Computed values

cubic BAs (space group F$\bar{4}$3m, no. 216), point defect Mo$_{B}$ / HSE06 / shortest Mo–As bond length, q = 0 2.31 angstrom / displacement of Mo from the lattice site in charge state 0 0.13 angstrom / shortest Mo–As bond length, q = -1 2.28 angstrom / displacement of Mo from the lattice site in charge state -1 0.02 angstrom